Simulation summary

Task: estimate the r²SCAN + SOC result for electrons as charge carriers in Ag2HgGeSe3S (No. 8) (remark: The undoped crystal's own electrons and holes change the coefficient by 10 μV/K or more up to 10¹⁸ per cm³ at 600 K and up to 10¹⁹ at 900 K, and the second set's often at heavier doping and lower temperature too. Those values hang on the gap, and on giving electrons and holes the same relaxation time. r2SCAN usually makes a gap too narrow. HSE06 gives these bands a gap of 0.82 eV).
Answer: largest ratio of power factor to scattering time at 600 K with a thermopower of at least 100 μV/K in magnitude 3.4 ×10¹⁰ W/(m K² s) and largest ratio of power factor to scattering time at 900 K with a thermopower of at least 100 μV/K in magnitude 8.4 ×10¹⁰ W/(m K² s)

Q: What does HSE06 + SOC give for electrons as charge carriers in Y2TeO6 (No. 19)?
A: The peak thermoelectric power factor per relaxation time at 300 K is 3.0 ×10¹⁰ W/(m K² s), the peak thermoelectric power factor per relaxation time at 600 K is 7.7 ×10¹⁰ W/(m K² s) and the peak thermoelectric power factor per relaxation time at 900 K is 12 ×10¹⁰ W/(m K² s).

Task: estimate the r²SCAN + SOC result for electrons as charge carriers in CsZn2(BO3)Cl2 (No. 155).
Answer: peak thermoelectric power factor per relaxation time at 300 K 2.9 ×10¹⁰ W/(m K² s), peak thermoelectric power factor per relaxation time at 600 K 7.8 ×10¹⁰ W/(m K² s) and peak thermoelectric power factor per relaxation time at 900 K 13 ×10¹⁰ W/(m K² s)

Q: What does r²SCAN + SOC give for hole carriers in rhombohedral AgBiSe2 (No. 166) (remark: The undoped crystal's own electrons and holes change the coefficient by 10 μV/K or more up to 10¹⁸ per cm³ at 300 K, up to 10¹⁹ at 600 K and up to 10²⁰ at 900 K, and the second set's often at heavier doping and lower temperature too. Those values hang on the gap, and on giving electrons and holes the same relaxation time. r2SCAN usually makes a gap too narrow. HSE06 gives these bands a gap of 0.38 eV)?
A: The peak thermoelectric power factor per relaxation time at 300 K is 49 ×10¹⁰ W/(m K² s), the peak thermoelectric power factor per relaxation time at 600 K is 130 ×10¹⁰ W/(m K² s) and the peak thermoelectric power factor per relaxation time at 900 K is 190 ×10¹⁰ W/(m K² s).